First-principles data

We ran r2SCAN-D4//PBE0-D3(BJ) on the gas-phase reaction Ni(CO)3(CNMe) → Ni(CO)2(CNMe) + CO (CNMe: methyl isocyanide) (remark: this method missed its lab check) and found that its ΔH$_{diss}$(298 K) of the bond is 136.3 kJ mol⁻¹.
We ran ωB97M-V//r2SCAN+rVV10 on the reaction Zn* + TMEDA(g) → Zn(TMEDA)* (TMEDA = tetramethylethylenediamine) at a top Zn atom (originally bonded to 4 Cl) on δ-ZnCl2(100) (1.82 nm² cell) (remark: not checked against measurements) and found that its energy of reaction for ligand uptake is -1.19 eV.
We ran HSE06 on Sn on N's site in free-standing monolayer h-BN (remark: the conduction band edge is a weakly bound state; such values missed their lab check) and found that its E$_c$ − ε(+/0) is 4.35 eV and its E$_c$ − ε(0/-) is 2.02 eV.
When a shorted capacitor of polar (Pca21) Hf0.5Zr0.5O2 (111) between Ru(0001) electrodes (6 cation planes thick, ordered alloy, hcp Ru strained to fit the film, abrupt single-domain model, polarization counted from cubic fluorite, with 1/2 O added for each outermost cation at its top interface) is calculated with RPBE on r2SCAN+rVV10 geometries (remark: not checked against measurements; such voltages were far off in lab checks, mostly with the wrong sign), the V$_{built}$-in (top-electrode minus bottom-electrode electron barrier, zero electric displacement) is 0.34 V.
When Rh(CH$_2$CHCH$_2$) on Si-terminated MnP-type RhSi(011), axes b < a < c is calculated with rev-vdW-DF2, the total net Bader charge summed over the adsorbate atoms is -0.38 e, the adsorption-induced work function shift Δφ for a surface area of 1.58 nm² per adsorbate is -0.26 eV and the upper end of the adsorbate's harmonic vibrational spectrum is 3120 cm-1.
When the reaction [C4H9S]* + Hf(NMe2)4 → NMe2* + [C4H9S]Hf(NMe2)3 (Hf(NMe2)4 = tetrakis(dimethylamido)hafnium) at a full inhibitor layer of butanethiol (bound by BuSH + OH* → C4H9S* + H2O; 5.2 per nm²) on amorphous InGaZnO4 with 6.9 OH per nm² (1.16 nm² cell, gas at 10 Pa) is calculated with transition-state theory on optB88-vdW//r2SCAN+rVV10 (remark: not checked against measurements; a higher saddle may lie on the way; from a constrained structure, not a true saddle; one patch of a glass that a learned potential made; the slab has a lower form; with estimated vibrations), the k$_B$ T² d ln k/dT for the reaction from the adsorbed state at 250 °C is 2.31 eV, the log10(k/s⁻¹) from the adsorbed state at 250 °C is -12.7, the base-10 logarithm of the reverse rate coefficient in s⁻¹ at 250 °C is 0.0 and the log10 of the reaction probability per surface collision at 250 °C is -23.0.
We ran r2SCAN+rVV10 on a free-standing (11-20) film of 10 cation layers cut from wurtzite (P63mc) ZnO (with 1 × (O added as a peroxide) on each face per 29 Å² cell) (remark: not checked against measurements) and found that its percentage change from bulk in the separation of cation layers 1 and 2 (labelled from the surface inwards, mean of upper and lower faces) is -2.1 %, its percentage change from bulk in the separation of cation layers 2 and 3 (labelled from the surface inwards, mean of upper and lower faces) is 1.4 %, its percentage change from bulk in the separation of cation layers 3 and 4 (labelled from the surface inwards, mean of upper and lower faces) is -1.1 %, its percentage change from bulk in the separation of cation layers 4 and 5 (labelled from the surface inwards, mean of upper and lower faces) is 0.5 % and its percentage change from bulk in the separation of cation layers 5 and 6 (labelled from the surface inwards, mean of upper and lower faces) is -0.7 %.
When a dangling bond on an N atom bonded to two Si, near Si$_3$N$_4$/polar-Al$_{0.25}$Ga$_{0.75}$N interfaces (3.3 Å into the amorphous Si3N4 from interface 1, the metal face, (0001), of Al0.25Ga0.75N against Si3N4) is calculated with TASK (remark: one site in one model; one charge is only metastable; the glass itself may hold the carrier; the defect moves or rebonds away from this site; the same calculation in HSE06 missed its lab check), the E$_t$ − E$_v$ (0/-1), Al$_{0.25}$Ga$_{0.75}$N is 0.29 eV.
When the gas-phase dissociation Ru(CO)3(PF3)⁻ → Ru(CO)2(PF3)⁻ + CO is calculated with ωB97M-V//ωB97X-D3(BJ) (remark: not checked against measurements), the energy change on dissociation at 0 K is 1.77 eV.
When SnO2 (P42/mnm) with Ge on 4.17% of the Sn sites (1.1×10²¹ cm⁻³) (periodic array of neutral dopants, at the undoped r2SCAN lattice, site symmetry mmm) is calculated with r2SCAN (remark: not checked against measurements), the mean nearest-neighbour distance of germanium is 1.943 Å, the shortest distance from Ge to an atom in its first coordination shell is 1.939 Å, the max. Ge NN distance is 1.950 Å, the magnitude of the Ge off-centring from the lattice site is 0.00 Å and the ⟨d$_{NN}$⟩ of the replaced atom in the pure host is 2.064 Å.
When Mg replacing Al (Mg$_{\mathrm{Al}}$) in theta-Al$_2$O$_3$ (C2/m) (in its lowest form at each charge) is calculated with HSEsol (remark: not checked against measurements), the relaxation volume (charge state +1, electron reservoir at the VBM) is 6.9 Å^3 and the Ω$_{rel}$ for q = +1 with E$_F$ at the conduction-band minimum is 14.1 Å^3.
When the reaction GeH4(g) → GeH3* + H* (dissociative adsorption) at two neighbouring atoms of a step's edge (bare Si and bare Si) on otherwise H-terminated Si(001)-(2×1) with nonrebonded SB steps (4.73 nm² cell) is calculated with transition-state theory on r2SCAN+rVV10 (remark: this method missed its lab check on barriers; a spin crossing wasn't calculated), the log rate (base 10, s⁻¹ per free site) with the gas at 1 Torr as the initial state, at 400 °C is 2.9, the log rate (base 10, s⁻¹ per free site) with the gas at 1 Torr as the initial state, at 600 °C is 2.9, the log rate (base 10, s⁻¹ per free site) with the gas at 1 Torr as the initial state, at 800 °C is 2.9, the log rate (base 10, s⁻¹ per free site) with the gas at 1 Torr as the initial state, at 1000 °C is 3.0 and the log10 k (s⁻¹) for barrier crossing from the adsorbed state, 400 °C is 10.2.
When Ta (Im$\bar{3}$m) (in biaxial tension in (110), equal strains in the plane, free along its normal) is calculated with r2SCAN (remark: past the first instability in r2SCAN), the stored elastic energy when biaxially strained by 8% is 135.9 meV/atom, the stored elastic energy when biaxially strained by 10% is 198.1 meV/atom, the stored elastic energy when biaxially strained by 12% is 266.0 meV/atom and the stored elastic energy when biaxially strained by 14% is 334.3 meV/atom.
We ran RPBE//rev-vdW-DF2 on HF* dissociation to F* and H* on the Cu(111) surface (remark: not checked against measurements) and found that its reaction energy with each species adsorbed separately is 0.12 eV.
We ran optB88-vdW on rev-vdW-DF2 geometries on an ordered monolayer of the thiol C12H26S (R-SH → RS* + ½ H2, R = dodecyl) on pristine Pt(111) (4.28 molecules per nm², 2 per cell) (remark: not checked against measurements) and found that its energy of reaction per attached molecule starting from the unfunctionalised substrate and the gas (negative if downhill) is -2.81 eV.
When F replacing O (F$_{\mathrm{O}}$) in α-quartz SiO$_2$ (P3$_2$21) (net spin 1 μB at charge 0 and 0 μB at charge -1, in a metastable form at charge -1) is calculated with HSE06 (remark: one charge is never the lowest (negative U)), the total mass-weighted distortion ΔQ (0/-1) is 2.81 amu^½ Å and the largest shift in atomic position between the relaxed 0 and -1 charge states is 0.29 Å.
We ran HSE06 on r2SCAN geometries on an In atom (with a share of the trapped electrons; neighbours O at 2.13, 2.14 and 2.25 Å; nearest metal In at 2.82 Å; 4.56 Å from the defect) at interstitial H (charge -1; as a hydroxyl; nearest metals Zn at 2.4 Å, Ga at 2.5 Å, In at 2.7 Å, In at 2.7 Å and In at 2.7 Å) in a-InGaZnO (In:Ga:Zn = 2:1:3) (remark: such values missed their lab check, which had only other elements; a learned potential made the glass; metals trap two of the electrons, and in HSE06 such forms are almost never as stable as charge +1; includes a lasting rearrangement of the glass; the sign means little, as η is near 1) and found that its quadrupole coupling constant C_Q of ¹¹⁵In is -306 MHz and its η (EFG) is 0.94.
We ran r2SCAN on Gd-doped wurtzite AlN with Gd on 33.3% of cation sites ((0001) film at +1% biaxial strain, one quasi-random Al32Gd16N48 cell, single domain) (remark: not checked against measurements) and found that its stiffness tensor element c$_{11}$ is 238 GPa, its stiffness tensor element c$_{12}$ is 118 GPa, its stiffness tensor element c$_{13}$ is 112 GPa, its stiffness tensor element c$_{33}$ is 228 GPa and its stiffness tensor element c$_{44}$ is 74 GPa.
When the argon–platinum neutral-atom pair in isolation (lowest electronic state found, head-on collision, by centre-of-mass energy) is calculated with scalar-relativistic PBE0 (remark: not checked against measurements; lacks spin-orbit coupling, which matters here), the distance of closest approach at 1 eV is 1.968 Å, the distance of closest approach at 3 eV is 1.791 Å, the distance of closest approach at 10 eV is 1.570 Å, the distance of closest approach at 30 eV is 1.342 Å and the distance of closest approach at 100 eV is 1.076 Å.
We ran LAK ΔSCF on r2SCAN geometries on a Ti atom (bonded to 5 N at 2.05 to 2.15 Å and 1 O at 2.16 Å; bonded to the added O; in the electrode's outer plane) at interstitial O (2.1 Å into the monoclinic HfO2(010) from the electrode's outer plane) in a stack of TiN(001)/HfO$_2$(010)/TiN(001) heterostructure with HfO$_2$ in the monoclinic phase (remark: atoms' shifts narrowly missed their lab check; one small model of the interface; the stack has a lower, rebuilt form; includes a wider rearrangement of the stack; atoms move off their sites) and found that its E$_B$(Ti 2p3/2) relative to E$_F$, calibrated to one measured peak is 455.07 eV and its Ti 2p core-level shift (CLS) referenced to the mean binding energy within the electrode in the absence of the defect is 0.10 eV.
We ran r2SCAN+rVV10//rev-vdW-DF2 on SiH$_4$ adsorbed on the CH$_2$CHCH$_2$-precovered Si-terminated CoSi$_2$(111) surface (6.3 CH$_2$CHCH$_2$/nm²) (1.12 nm² cell) (remark: the same calculation in rev-vdW-DF2 missed its lab check on clean surfaces; the surface itself rearranges; the search may have missed a lower arrangement of the layer) and found that its E$_{ad}$ (negative = bound) is -0.26 eV and its adsorption energy relative to that on the clean surface (positive = destabilized) is -0.06 eV.
When gaseous 1,2,4,5-C6H2F4 (name: 1,2,4,5-tetrafluorobenzene) is calculated with binary-encounter-Bethe (BEB) theory on Hartree-Fock orbitals with an ωB97M-V threshold (remark: not checked against measurements), the peak position of the electron-impact ionization cross section is 100 eV.
When V$_3$B$_4$ (Immm) ((111) top surface, current in that plane and perpendicular to [1-10], single crystal with fully diffuse surfaces) is calculated with r2SCAN + a Boltzmann size-effect model (remark: not checked against measurements; its bulk resistivity comes from a calculation that missed its lab check), the ρ(295 K) of a square wire, w = h = 5 nm is 29.4 μΩ cm, the ρ(295 K) of a square wire, w = h = 10 nm is 19.8 μΩ cm and the ρ(295 K) of a square wire, w = h = 20 nm is 14.9 μΩ cm.
When an m-Hf$_{0.5}$Zr$_{0.5}$O$_2$ (100) slab in vacuum (P21/c, 6 cation layers) (Hf and Zr in alternate planes, with 4 H2O taken up on each face per 27 Å² cell) is calculated with r2SCAN on r2SCAN+rVV10 geometries (remark: not checked against measurements; some molecules are loosely bound and turn easily; sensitive to the arrangement of H), the magnitude of the vacuum-level offset between the two faces is 0.09 eV.